Computed values

Q: What does r²SCAN give for a neutral barium vacancy in 12R-Ba$_{4}$ZrRu$_{3}$O$_{12}$ (site 6c at 0 0 0.13, Ba-rich)?
A: The defect formation energy without geometry optimisation is 7.14 eV and the variation of the total magnetic moment is 2 μ_B.

Q: What does r²SCAN give for a neutral silver vacancy in Ba-Ag compound BaAg (space group Pnma, #62) (Ag-rich)?
A: The defect formation energy without geometry optimisation is 0.79 eV and the variation of the total magnetic moment is 0.0 μ_B.

Task: estimate the r²SCAN result for a neutral palladium vacancy in zirconium palladium germanide (ZrPdGe) (space group Pnma, #62) (Pd-rich).
Answer: defect formation energy without geometry optimisation 2.30 eV and variation of the total magnetic moment 0.0 μ_B

Task: estimate the r²SCAN result for a neutral Si vacancy in HfReSi (space group P-62m) (site 2d at 1/3 2/3 0.5, Si-rich).
Answer: defect formation energy without geometry optimisation 4.40 eV and variation of the total magnetic moment 0.0 μ_B

Task: estimate the r²SCAN result for a neutral scandium vacancy in yttrium scandium nitride (YSc$_{5}$N$_{6}$) (space group C2/m, #12) (site 4g at 0 0.33 0, Sc-rich).
Answer: defect formation energy without geometry optimisation 11.03 eV

Task: estimate the r²SCAN result for a neutral Cu vacancy in spinel Cu2GeO4 (space group I41/amd) (Cu-rich).
Answer: defect formation energy without geometry optimisation 3.93 eV and variation of the total magnetic moment 1 μ_B

Task: estimate the r²SCAN result for a neutral cadmium vacancy in stannite Cu$_{2}$CdSnS$_{4}$ (space group I$\bar{4}$2m, #121) (Cd-rich).
Answer: defect formation energy without geometry optimisation 2.34 eV and variation of the total magnetic moment 0.0 μ_B

Q: What does r²SCAN give for a neutral oxygen vacancy in BaTm$_{6}$Ge$_{7}$O$_{24}$ (space group P2$_{1}$/m, #11) (site 4f at 0.05 0.06 0.8, O-rich)?
A: The defect formation energy without geometry optimisation is 4.68 eV and the change in the non-4f part of the net moment is 0.0 μ_B.

Task: estimate the r²SCAN result for a neutral As vacancy in A15 V3As (space group Pm-3n) (As-rich) (remark: ends as V on As's site beside a vacancy of V).
Answer: defect formation energy without geometry optimisation 5.93 eV and variation of the total magnetic moment 0.0 μ_B

Task: estimate the r²SCAN result for a neutral strontium vacancy in Sr-Pt-In compound SrPtIn$_{2}$ (space group Cmcm, #63) (Sr-rich).
Answer: defect formation energy without geometry optimisation 2.79 eV and variation of the total magnetic moment 0.0 μ_B

Q: What does r²SCAN give for a neutral Ti vacancy in Ba8ZrTi7O24 (space group I4mm) (site 4b at 0 0.5 0.38, Ti-rich)?
A: The defect formation energy without geometry optimisation is 17.01 eV and the variation of the total magnetic moment is 2 μ_B.

Task: estimate the r²SCAN+rVV10 result for a neutral sulfur vacancy in S$_{8}$O (space group Pca2$_{1}$, #29) (site 4a at 0.03 0.53 0.49, S-rich).
Answer: defect formation energy without geometry optimisation 1.75 eV and variation of the total magnetic moment 0.0 μ_B